Simulation summary

DFT (r2SCAN) gives an Ir atom dissolved interstitially in amorphous Sc₂O₃ (charge state q = 0, lowest-energy site per supercell, averaged over supercells) (remark: a learned potential made the glass) a Bader effective charge of Ir, positive for electron loss of -0.06 e and a M_tot of 1 μ_B.
DFT (r2SCAN) gives an added Ir atom in VN in P-6m2 (having taken the site of one N, which it pushed off) a QTAIM atomic charge q(Ir) of -0.44 e, a magnetic moment on the Ir atom of 0 μ_B, a V_rel of 25.8 Å^3, a minimum Ir-N distance of 1.92 Å and a minimum Ir-V distance of 2.19 Å.
DFT (r2SCAN) gives Ir migration by the vacancy mechanism in NbC in Fm-3m (on Nb's site, paired with a vacancy of Nb) a Bader atomic charge of iridium in the transition-state configuration of 0.13 e, a local magnetic moment on Ir in the transition state of 0 μ_B, a relaxation volume ΔV_rel at the transition state of 1.1 Å^3 and a minimum Ir-C distance at the transition state of 2.02 Å.
DFT (r2SCAN) gives an Ir atom dissolved interstitially in amorphous MgAl₂O₄ (charge state q = +1, lowest-energy site per supercell, averaged over supercells) (remark: a learned potential made the glass) a Bader effective charge of Ir, positive for electron loss of 0.15 e and a M_tot of 0.0 μ_B.
r2SCAN on r2SCAN+rVV10 geometries predicts that a surface Ir atom (bonded to 9 Ir, and to Ti of the adsorbate; 0.1 Å above the adsorbate-free surface's top heavy atom) beside the adsorbed product of the step TiCl4 → TiCl3* + Cl* on clean Ir(111) surface (coverage 0.98 × 10¹⁴ cm⁻²) (remark: the product may have lower forms) has a ground-state QTAIM charge of Ir of -0.38 e and a QTAIM charge of Ir in the presence of the core hole, including the hole's charge of -0.50 e.
DFT (r2SCAN) gives an Ir atom dissolved interstitially in amorphous Ta₂O₅ (charge state q = +3, lowest-energy site per supercell, averaged over supercells) (remark: a learned potential made the glass) a Bader effective charge of Ir, positive for electron loss of 1.48 e and a M_tot of 0.0 μ_B.
DFT (r2SCAN) predicts that an extra Ir atom in borosilicate glass with four B to 15 Si (charge 0, mean over cells' lowest sites) (remark: the glass is a bond-switching model) has a Bader effective charge of Ir, positive for electron loss of -0.14 e and a M_tot of 1 μ_B.
DFT (r2SCAN) predicts that an Ir atom dissolved interstitially in amorphous Y₂Si₂O₇ (0 charge state, average over supercells) (remark: a learned potential made the glass) has a Q_Bader(Ir) at the saddle point of the migration path of -0.09 e, a total magnetic moment at the transition state of migration of 1 μ_B, a minimum Ir–neighbour separation at the saddle point of the migration path of 2.04 Å and a host strain energy at the saddle point of the hop of 2.31 eV.